At the PBEsol level, SnGeSi2O8 (No. 6) (+2% (001) biaxial strain) shows a maximum distance from O to its first-shell neighbors of 2.091 Å and a strain perpendicular to the (001) plane of -2.086 %.
At the r²SCAN+rVV10 level, Mo2BiTlO6 (No. 25) (-3% (100) biaxial strain) shows a maximum distance from O to its first-shell neighbors of 2.194 Å and a strain perpendicular to the (100) plane of 2.575 %.
At the PBEsol level, NbTaTi2O8 (No. 6) (+2.4% (100) biaxial strain) shows a maximum distance from O to its first-shell neighbors of 2.123 Å and a strain perpendicular to the (100) plane of -3.156 %.
According to PBEsol, NbVO4 (No. 65) (ε_[100] = -4.5%, uniaxial) has a maximum distance from O to its first-shell neighbors of 2.016 Å and an average Poisson strain of 1.195 %.
According to PBEsol, HfZr3O8 (Pmm2) (-2.4% uniaxial strain along [010]) has a maximum distance from O to its first-shell neighbors of 2.600 Å and an average Poisson strain of 0.859 %.
At the PBE level, MnRu3O8 (No. 12) (-1.5% (001) biaxial strain) shows a maximum distance from O to its first-shell neighbors of 1.994 Å and a strain perpendicular to the (001) plane of 2.123 %.
At the PBEsol level, CuSeO4 (No. 63) shows a maximum distance from O to its first-shell neighbors of 1.703 Å.
At the PBE level, Zn3Mg4O7 (No. 44) (+3% (010) biaxial strain) shows a maximum distance from O to its first-shell neighbors of 2.260 Å and a strain perpendicular to the (010) plane of -2.492 %.
At the PBEsol level, ordered Si0.25Ge0.75O2 (No. 71) (at 6 gigapascals) shows a maximum distance from O to its first-shell neighbors of 1.899 Å and a (V − V0)/V0 of -2.335 %.
At the r2SCAN level, Y2O3 (No. 11) (+0.75% (010) biaxial strain) shows a maximum distance from O to its first-shell neighbors of 2.724 Å and a strain perpendicular to the (010) plane of -0.399 %.
According to PBE, Cd4SbB3O10 (No. 8) (-1% (010) biaxial strain) has a maximum distance from O to its first-shell neighbors of 1.997 Å and a strain perpendicular to the (010) plane of 0.759 %.
At the PBE level, SnSiO4 (F222) (-1% biaxial strain in the (001) plane) shows a maximum distance from O to its first-shell neighbors of 1.970 Å and a strain perpendicular to the (001) plane of 1.391 %.